Calculated properties

H-terminated Ge(111) (one H per surface Ge atom), etch step (*Ge)GeF3 + HF(g) + NH3(g) → *GeH + GeF4(g) + NH3(g) (HF breaking the last Ge-Ge back bond, with NH3 as the proton's relay; once the site has reacted with 2 HF), 1.25 nm² surface cell by r²SCAN+rVV10 (remark: the saddle covers only a later part of the step) => Ge-F distance at the transition state (a bond that the reaction forms) 1.70 Å, N-H distance at the transition state (a bond that the reaction forms) 1.02 Å, Ge-H distance at the transition state (a bond that the reaction forms) 1.80 Å, fluorine–hydrogen separation in the transition state for the bond that breaks 2.26 Å, nitrogen–hydrogen separation in the transition state for the bond that breaks 1.34 Å, scissile Ge–Ge bond length in the transition-state geometry 6.14 Å
rhombohedral LaAlO3 (R-3c), Bi on Al's site, in its lowest form at each charge by r2SCAN (remark: rough, as the host's stress is far from linear; not checked against measurements) => charge-state +2 relaxation volume, Fermi level pinned to the valence band edge 20.1 Å^3, relaxation volume in charge state +2 with the Fermi level at the conduction band minimum 18.2 Å^3, strain derivative of the defect formation energy, dE_f/dε, for biaxial tension in the (001) plane, q = +2, EF at the VBM -425 meV/%, strain coefficient of the formation energy for uniaxial stress along [100], tension positive, charge state q = +2, EF = VBM -95 meV/%
Sn in place of one Ti atom 2.2 Å below the Ti(0001) surface by rev-vdW-DF2 (remark: magnetic, but relaxed without spin) => height of Sn relative to the top atomic plane of the clean surface -2.26 Å, Sn displacement from the ideal lattice site 0.10 Å, shortest Sn–Ti distance 2.84 Å, net Bader charge of Sn -1.53 e, greatest distance moved by a host atom 0.13 Å
the reaction SiH3CH3* → CH3* + SiH3* on Si-terminated IrSi(011) (axes b < a < c) precovered with 8.9 CH3 per nm², 1.57 nm² cell by harmonic transition-state theory on rev-vdW-DF2 (remark: this method missed its lab check on clean surfaces' barriers; the layer rearranges into a lower form than its reference; the layer has a lower arrangement that the search missed; the barrier may be too high, as the path starts above the reactants' lowest state; counts from the reactant's rearranged layer; the top may be too high, as its layer is in a higher form than the reactant's; the barrier may be too low, as DFT didn't follow the whole path) => log10 of the forward rate constant in s⁻¹ at 200 °C -17.6, log10 of the forward rate constant in s⁻¹ at 300 °C -12.3, log10 of the forward rate constant in s⁻¹ at 400 °C -8.6
Sc(Me-amd)3 adsorbed on Al/Sc-terminated Al3Sc(111) precovered with 10.3 Sc per nm², 2.03 nm² cell, Me-amd: N,N'-dimethylacetamidinate by optB88-vdW//rev-vdW-DF2 (remark: the same calculation in rev-vdW-DF2 missed its lab check on clean surfaces; the surface itself rearranges) => adsorption energy, with more negative values meaning stronger binding -7.31 eV, adsorption energy difference from the bare surface (positive if weaker) -4.53 eV
reorganized amorphous Si3N4 network with fluorine and NH present, one impact of a neutral 25 eV Ne atom, normal incidence, aim point 0.1 Å from the highest-lying Si, line–atom distances 0.69 Å (F, 0.6 Å above top) and 0.10 Å (Si, 0.8 Å below top), 0 K slab, at the peak of the force on the projectile by r²SCAN molecular dynamics (remark: one trajectory, not a mean; a learned potential made the glass) => force felt by the impacting particle 41.4 eV/Å, projectile–nearest F distance 1.34 Å, vertical distance of the projectile below the host's top atom (negative above it) -1.57 Å, projectile kinetic energy 11.60 eV
Zn- and W-codoped o-Hf0.5Zr0.5O2 (Pca2₁), Zn at 6.25% and W at 6.25% of the cation sublattice, σ = 0, single SQS configuration, Hf14Zr14Zn2W2O64 by r²SCAN+rVV10 (remark: not checked against measurements) => average high-frequency dielectric constant ε∞ 5.03
rs-AlN doped with 18.8 cat.% Mg and compensated by V_N on 6.25% of the N sites, σ = 0, single SQS configuration, Al39Mg9N45 by LDA (remark: the same calculation in r2SCAN+rVV10 missed its lab check) => energy difference from the wurtzite phase, E − E_wurtzite 55.5 meV per formula unit
CuAu-I ordered InGaAs2 (P-4m2), Si on In's site, In and Ga in alternate (001) planes (the real alloy is mostly random), charge +1, D2d symmetry by HSE06 at r²SCAN's lattice => average Si–As bond length (4 bonds of the defect Si, 64-site supercell, single k-point) 2.417 Å
amorphous multicomponent oxide with In, Ga and Zn cations in a mole ratio of 10:1:1, O atom (bonded to 3 In and 1 Ga; 2.75 Å from the defect) at an O vacancy with one H 2.5 Å away (charge -1; as H on metal; the missing O was bonded to 3 In and 1 Ga; the metals nearest to the vacant site are Ga at 1.6 Å, In at 2.1 Å, In at 2.2 Å, In at 2.4 Å and In at 3.6 Å) by r2SCAN (remark: not checked against measurements; a learned potential made the glass; the structure isn't a minimum in HSE06; metals trap two of the electrons, and in HSE06 such forms are almost never as stable as charge +1; without the cell's charged background, about 0.2 eV higher per unit of positive charge; with the core hole its sign may differ) => initial-state O 1s core-level binding energy shift relative to the O average in the defect-free film 0.22 eV, initial-state O 1s core-level binding energy shift relative to the same atom in the defect-free structure 0.16 eV
3C-SiC (F-43m, cubic), pair made of antisite C on the Si sublattice and P substituting for Si, 3C polytype, charge +1, Cs symmetry, local vibrational mode: the 2nd highest of 6, mostly of atoms other than the defect's C and P, in a phonon gap by PBEsol at r²SCAN's lattice (remark: its lab check passed, but had no case like this) => harmonic vibrational wavenumber 715 cm⁻¹
OH-terminated Si(111) (one OH per surface Si atom), band of the bend of OH bonded to Si (mixed with the motion of the slab's own bonds; Si-O stretch of OH bonded to Si; 9 modes per cell), cell area 1.2 nm² by r²SCAN+rVV10 (remark: an idealized termination) => harmonic vibrational frequency (intensity-weighted average) 943 cm⁻¹, harmonic frequency of the deuterated isotopologue (D replacing H) 697 cm⁻¹